Calculated properties

LDA gives wurtzite AlN with Ge on 6.25% of the cation sites and compensating vacancies on 2.08% of the cation sites (stress-free, one quasi-random Al44Ge3N48 cell, single domain) (remark: the same calculation in r2SCAN+rVV10 missed its lab check) a piezoelectric constant d33 of 6.6 pm/V, a piezoelectric constant d31 of -2.8 pm/V, a piezoelectric constant d15 of -3.2 pm/V and a piezoelectric constant d33,f of a clamped film (along c) of 4.86 pm/V.
HSE gives wurtzite AlN with Sc on 41.7% of the cation sites, with the dopants filling whole columns along c (stress-free, Al28Sc20N48 cell, single domain) a piezoelectric constant d33 of 34.5 pm/V, a piezoelectric constant d31 of -11.9 pm/V, a piezoelectric constant d15 of -1.9 pm/V and a piezoelectric constant d33,f of a clamped film (along c) of 16.56 pm/V.
GGA-PBEsol predicts that polar orthorhombic (Pca21) ZrO2 with Sc on 6.25% of the cation sites and Nb on 6.25% of the cation sites (stress-free, one quasi-random Zr28Sc2Nb2O64 cell, single domain, axis 1 the long one and 3 along the polarization as counted from fluorite) (remark: not checked against measurements) has a piezoelectric constant d33 of -2.4 pm/V, a piezoelectric constant d31 of -3.2 pm/V, a piezoelectric constant d32 of -3.0 pm/V, a piezoelectric constant d15 of -3.7 pm/V, a piezoelectric constant d24 of 10.0 pm/V and a piezoelectric constant d33,f of a clamped film (along c) of -4.33 pm/V.
LDA predicts that wurtzite Al$_{0.67}$Sc$_{0.33}$N in which Ti replaces 4.17% of the cations and C replaces 4.17% of the anions (σ = 0, monodomain, single SQS configuration, Al$_{30}$Sc$_{16}$Ti$_2$C$_2$N$_{46}$) (remark: the same calculation in r2SCAN+rVV10 missed its lab check) has a piezoelectric constant d33 of 39.8 pm/V, a piezoelectric constant d31 of -13.7 pm/V, a piezoelectric constant d15 of -2.1 pm/V and a piezoelectric constant d33,f of a clamped film (along c) of 17.67 pm/V.
GGA-PBEsol predicts that wurtzite AlN in which Si replaces 2.08% of the cations and C replaces 2.08% of the anions (σ = 0, monodomain, single SQS configuration, Al$_{47}$SiCN$_{47}$) (remark: the same calculation in r2SCAN+rVV10 missed its lab check) has a piezoelectric constant d33 of 6.0 pm/V, a piezoelectric constant d31 of -2.5 pm/V, a piezoelectric constant d15 of -3.0 pm/V and a piezoelectric constant d33,f of a clamped film (along c) of 4.48 pm/V.
LDA predicts that polar orthorhombic (Pca21) Hf0.5Zr0.5O2 with Bi on 18.8% of the cation sites and compensating vacancies on 4.69% of the O sites (stress-free, one quasi-random Hf13Zr13Bi6O61 cell, single domain, axis 1 the long one and 3 along the polarization as counted from fluorite) (remark: not checked against measurements; the polar phase is strongly distorted; uncertain, as one strain is very soft) has a piezoelectric constant d33 of 0.5 pm/V, a piezoelectric constant d31 of 0.4 pm/V, a piezoelectric constant d32 of -4.5 pm/V, a piezoelectric constant d15 of -0.9 pm/V and a piezoelectric constant d24 of 9.8 pm/V.
r²SCAN+rVV10 gives wurtzite Al$_{0.75}$Sc$_{0.25}$N in which Be replaces 4.17% of the cations and O replaces 4.17% of the anions (σ = 0, monodomain, single SQS configuration, Al$_{34}$Sc$_{12}$Be$_2$N$_{46}$O$_2$) (remark: this method missed its lab check) a piezoelectric constant d33 of 15.6 pm/V, a piezoelectric constant d31 of -5.8 pm/V, a piezoelectric constant d15 of -2.4 pm/V and a piezoelectric constant d33,f of a clamped film (along c) of 9.57 pm/V.
r²SCAN predicts that polar orthorhombic HfO$_2$ (space group Pca2_1) with 3.12% of the cations replaced by La and 1.56% of the anions replaced by F (zero stress, single Hf$_{31}$LaO$_{63}$F SQS, single domain, axis 1 ∥ long axis, axis 3 ∥ P (fluorite reference)) (remark: not checked against measurements) has a piezoelectric constant d33 of -1.8 pm/V, a piezoelectric constant d31 of -3.8 pm/V, a piezoelectric constant d32 of -1.5 pm/V, a piezoelectric constant d15 of -3.1 pm/V, a piezoelectric constant d24 of 6.6 pm/V and a piezoelectric constant d33,f of a clamped film (along c) of -3.36 pm/V.
LDA predicts that polar orthorhombic (space group No. 29) HfO$_2$ co-substituted with La (6.25% of cation sites) and Gd (6.25% of cation sites) plus compensating O-site vacancies (3.12% of O sites) (zero stress, single Hf$_{28}$La$_2$Gd$_2$O$_{62}$ SQS, single domain, axis 1 ∥ long axis, axis 3 ∥ P (fluorite reference)) (remark: not checked against measurements) has a piezoelectric constant d33 of -1.6 pm/V, a piezoelectric constant d31 of 4.7 pm/V, a piezoelectric constant d32 of -3.6 pm/V, a piezoelectric constant d15 of 4.4 pm/V, a piezoelectric constant d24 of 17.2 pm/V and a piezoelectric constant d33,f of a clamped film (along c) of -1.38 pm/V.
LDA predicts that polar orthorhombic (Pca21) HfO$_2$ with Al on 6.25% of the cation sites and Nb on 6.25% of the cation sites (zero stress, single Hf$_{28}$Al$_2$Nb$_2$O$_{64}$ SQS, single domain, axis 1 ∥ long axis, axis 3 ∥ P (fluorite reference)) (remark: not checked against measurements) has a piezoelectric constant d33 of -2.3 pm/V, a piezoelectric constant d31 of -3.4 pm/V, a piezoelectric constant d32 of -1.8 pm/V, a piezoelectric constant d15 of -3.2 pm/V, a piezoelectric constant d24 of 8.5 pm/V and a piezoelectric constant d33,f of a clamped film (along c) of -3.94 pm/V.
r²SCAN+rVV10 gives Al$_{0.67}$Sc$_{0.33}$N (wurtzite), Hf content 18.8% of cation sites, compensating cation vacancies 6.25% of cation sites (σ = 0, monodomain, single SQS configuration, Al$_{20}$Sc$_{16}$Hf$_9$N$_{48}$) (remark: this method missed its lab check) a piezoelectric constant d33 of 138.3 pm/V, a piezoelectric constant d31 of -46.2 pm/V, a piezoelectric constant d15 of -0.3 pm/V and a piezoelectric constant d33,f of a clamped film (along c) of 40.31 pm/V.
GGA-PBEsol predicts that wurtzite AlN with 8.33% In on the cation sublattice (σ = 0, monodomain, single SQS configuration, Al$_{44}$In$_4$N$_{48}$) (remark: the same calculation in r2SCAN+rVV10 missed its lab check) has a piezoelectric constant d33 of 5.9 pm/V, a piezoelectric constant d31 of -2.5 pm/V, a piezoelectric constant d15 of -3.5 pm/V and a piezoelectric constant d33,f of a clamped film (along c) of 4.32 pm/V.